Computed values

Compound	Case	Method	Remark	Si 2p3/2 core-electron binding energy shift (ΔCEBE) relative to Si bound to 3 Cl and Si in an isolated Si2Cl6 molecule [eV]
hydroxylated (-111) facet of m-HfO2 bearing 2.3 terminal and 2.3 bridging OH groups plus 2.3 adsorbed H2O per nm²	Si atom (in Cl4Si2; bonded to Cl and Si, and to 2 O of the surface) of reacted Si2Cl6 (split into Cl4Si2 (on O) and 2 × Cl (on Hf)), θ = 0.76 nm⁻²	HSE06 ΔSCF on r2SCAN+rVV10 geometries	not checked against measurements; other products may be lower	-1.98